Simulation summary

C1 N1 Nb1 Ta1 in P4/mmm, no. 123 by PET-MAD-S 1.6 (machine-learned potential) → E_form -0.90 eV/atom
WMoN2 in Pmm2 by PET-OMat-S (machine-learned potential) → E_form -0.31 eV/atom
Cr1 P3 Ta1 W1 in P3m1, no. 156 by r2SCAN (remark: doubtful: it includes the strain energy of another functional's geometry) → E_form -0.55 eV/atom
Ba2 Nb1 O6 Ru1 in P4/mmm, no. 123 by PW91 (remark: doubtful: it includes the strain energy of another functional's geometry) → E_form -2.56 eV/atom
N3 Nb1 Zr2 in P-3m1, no. 164 by MS2 (remark: doubtful: it includes the strain energy of another functional's geometry) → E_form -1.61 eV/atom
aluminium niobate (AlNbO4) in P-4m2, no. 115 by AM05 → E_form -2.59 eV/atom
dipalladium silicide (Pd2Si) in Fm-3m, no. 225 by LAK → E_form -0.50 eV/atom; vs experimental value: Pd2Si (P-62m): formation enthalpy -240 kJ/mol (298 K)
Cs2 Ge2 Pt1 in P-3m1, no. 164 by PBEsol → E_form -0.05 eV/atom
C2 N2 Nb3 Zr1 in Pm, no. 6 by LAK (remark: doubtful: it includes the strain energy of another functional's geometry) → E_form -0.75 eV/atom
copper gallium ditelluride (CuGaTe2) in R3m, no. 160 by PBEsol → E_form -0.19 eV/atom; vs experimental value: CuGaTe2 (I-42d): formation enthalpy -168.2 kJ/mol
Re1 S3 Se1 Ta1 in P3m1, no. 156 by MACE-MPA-0 (machine-learned potential) (remark: doubtful: it includes the strain energy of another functional's geometry) → E_form -0.60 eV/atom
TlInSSe in P4/mmm by PBEsol → E_form -0.40 eV/atom
cubic PbTiO3 in Pm-3m, started as Pmmm by PBE → E_form -2.30 eV/atom; vs experimental value: PbTiO3 (macedonite, P4mm): formation enthalpy -1198.7 kJ/mol (298.15 K)
Cl4 Li1 V1 in I41md, no. 109 by r2SCAN (remark: doubtful: it includes the strain energy of another functional's geometry) → E_form -1.70 eV/atom
Ta1 W2 in I4/mmm, no. 139 by PBE → E_form -0.11 eV/atom
Fe1 Ni6 Pt1 in Fm-3m, no. 225 by PBEsol → E_form -0.06 eV/atom
H2 O1 Sn2 in C2/m, no. 12 by r2SCAN (remark: doubtful: it includes the strain energy of another functional's geometry) → E_form -0.28 eV/atom
Ge1 O8 Si2 Sn1 in Cmm2, no. 35 by SevenNet-l3i5 (machine-learned potential) → E_form -2.03 eV/atom
Fe2 Ir2 O9 Zn2 in P-3c1, no. 165 by PBE+U → E_form -1.41 eV/atom
ordered Ta0.5Nb0.5C in R-3m, no. 166 by PBEsol → E_form -0.66 eV/atom
B1 Li1 O4 Pb1 in I-4, no. 82 by LDA (remark: doubtful: it includes the strain energy of another functional's geometry) → E_form -1.97 eV/atom
thallium arsenic selenide (Tl3AsSe3) in R3m, no. 160 by PBEsol → E_form -0.26 eV/atom
ordered Mg0.5Zn0.5O in P3m1, no. 156 by SevenNet-0 (machine-learned potential) → E_form -2.07 eV/atom
Al1 C2 Nb1 in P63mc, no. 186 by PBE → E_form 0.04 eV/atom
TaSbSe5 in I4mm by PBE (remark: doubtful: it includes the strain energy of another functional's geometry) → E_form 0.02 eV/atom
dinickel germanide (Ni2Ge) in P63/mmc, no. 194 by TPSS (remark: doubtful: it includes the strain energy of another functional's geometry) → E_form -0.33 eV/atom; vs experimental value: Ni2Ge (Pnma): formation enthalpy -110.1 kJ/mol
Hg1 Pb6 Se8 Zn1 in P2/m, no. 10 by WC (remark: doubtful: it includes the strain energy of another functional's geometry) → E_form -0.42 eV/atom
ordered Hf1.5Ti0.5N in Cc, no. 9 by PET-OMat-S (machine-learned potential) → E_form -1.29 eV/atom
thorium monophosphide (ThP) in Pm-3m, no. 221 by PET-OMat-S (machine-learned potential) → E_form -1.18 eV/atom; vs experimental value: ThP (Fm-3m): formation enthalpy -83.2 kcal/mol (single crystal, 298 K)
Ge2 Se1 Sn1 Te2 in P3m1, no. 156 by r2SCAN → E_form -0.15 eV/atom
S5 Sn4 Zn1 in I4/mmm, no. 139 by SevenNet-l3i5 (machine-learned potential) → E_form -0.43 eV/atom
Co4 Fe3 Ni2 Si3 in P-3m1, no. 164 by LDA (remark: doubtful: it includes the strain energy of another functional's geometry) → E_form -0.35 eV/atom